Calculated properties

We ran rev-vdW-DF2//r2SCAN+rVV10 on the reaction [CH3S]* + Ru(tmm)(CO)3 → [CH3S]Ru(tmm)(CO)2* + CO (Ru(tmm)(CO)3 = tricarbonyl(trimethylenemethane)ruthenium) at a full inhibitor layer of methanethiol (bound by MeSH → CH3S* + ½ H2; 6.3 per nm²) on pristine Ru(0001) (surface cell area 1.57 nm²) (remark: not checked against measurements) and found that its reaction energy to the adsorbed products, relative to the separated reactants is 1.51 eV.
We ran optB88-vdW//rev-vdW-DF2 on the Mo(110) surface reaction step MoCl₄(s) + SiH₃(s) → MoCl₃(s) + SiH₃Cl(s), with (s) denoting an adsorbed surface species (remark: this method puts whole depositions too far uphill) and found that its reaction energy at infinite separation of the adsorbed species is 1.24 eV.